Calculated properties

compound & symmetry & system & method & remark & result \\
\hline
ScInMnSe3 & Cmcm & - & HSE06 & not the ground state & largest spin moment on one atom 4.315 μB \\
(110)-oriented Co4Zn surface & I4/m & 3.9 Å film & PBEsol & - & density of states within about 0.2 eV of the Fermi level 1.235 states/eV per atom; spin polarisation near the Fermi level -75.75 %; largest spin moment on one atom 1.823 μB \\